First-principles data

We ran r2SCAN molecular dynamics on the recoil ejection of GeH from the surface of (111)-oriented Ge slab with each top Ge atom singly terminated by H (whole GeH group kicked along the outward surface normal, 3 Ge–Ge bonds to the surface, group's Ge atom 1.55 Å below the topmost atom, 1.25 nm² cell, 0 K) (remark: not checked against measurements) and found that its outward kinetic energy left to the GeH once it has escaped (estimated after a recoil of 7.214 eV) is 0.41 eV and its outward kinetic energy left to the GeH once it has escaped (estimated after a recoil of 8.182 eV) is 1.46 eV.